{"compound": "reaction TaH3(Cp)* → TaH2(Cp)* + H* on Si-terminated TaSi2(10-12)", "method": "rev-vdW-DF2", "d(Ta–H) at the transition state for the bond being cleaved [Å]": 2.64, "magnitude of the imaginary frequency at the transition state in the rigid-slab approximation [1/cm]": 462, "q_ads(TS), net Bader charge [e]": -0.15, "zero-point energy correction to the forward activation energy [eV]": -0.01}